DFT results

According to HSEsol, L12 FePd3 has a calculated energy band gap of 0.00 eV. As measured, FePd3 (Pm-3m) has a band gap of 0 eV (a metal, no gap).
According to DFT (r2SCAN), Ag1 Cd2 In1 S4 (space group I-42m, No. 121) (remark: doubtful) has an average ε∞ of 5.984 and a n_avg (long-wavelength limit, mean over directions) of 2.446.
At the Stillinger-Weber (force field) level, S2 Te1 Zn3 (space group P3m1, No. 156) shows a wavenumber of the lowest-lying optical phonon at the Brillouin zone centre (negative if imaginary) of 68.43 cm⁻¹.
According to DFT-PBEsol, Ag4 Au1 In1 (space group P3m1, No. 156) (remark: without LO-TO splitting) has a highest phonon wavenumber at q = 0 (without LO–TO splitting) of 175 cm⁻¹.